Task: estimate the G0W0 from r2SCAN, before the exciton result for AcSBr in P2_1/c.
Answer: calculated band gap by G0W0, before the exciton 4.97 eV